Computed values

When the 3C polytype of SiC (F-43m) with titanium substituting for 3.12% of the carbon at a dopant density of 1.5×10²¹ cm⁻³ (periodic dopant array, charge state q = 0, cell fixed to the undoped r2SCAN lattice, local symmetry 3m, no SOC) is calculated with LAK on r2SCAN geometries (remark: not checked against measurements), the centre of the Ti d level in the conduction band measured from the top of the valence band is 3.56 eV, the bottom of the Ti d level in the conduction band, measured from the valence band maximum is 2.84 eV, the high-energy edge of the titanium d level in the conduction band, measured from the top of the valence band is 5.19 eV, the fractional occupancy f of the Ti d resonance in the conduction band is 0.0 % and the dopant (Ti) contribution to the Ti d level within the conduction band (CB) is 42 %.